Compound; System; Theory; Remark; Result
clean ruthenium (0001) surface; "RuO4 adsorbed on a full inhibitor layer of trimethylamine (bound by NMe3 → C3H8N* + ½ H2; 3.2 per nm²), less one molecule per cell,, 1.57 nm² cell, gas at 10 Pa"; transition-state theory on r²SCAN+rVV10; "not checked against measurements; with estimated vibrations"; log10 θ_mol,eq (fractional, non-reactive) at 250 °C 0.0
magnesia; B–H complex (B_Mg–H_i), charge +2, Cs symmetry; RPBE at r²SCAN's lattice; -; "length of the defect's H-O bond 0.983 Å; H···A distance (A = nearest acceptor faced by the defect H, here O) 2.269 Å; ⟨d(B–O)⟩ over 3 O neighbors of the defect B 1.411 Å"